Computed values

NbIr5 (Cmmm), (131) surface | RPA, on RPBE's structures | adsorption energy of CO in the RPA -1.90 eV
Rb2S2 (P-62m) | r2SCAN+rVV10 | energy of formation -1.10 eV/atom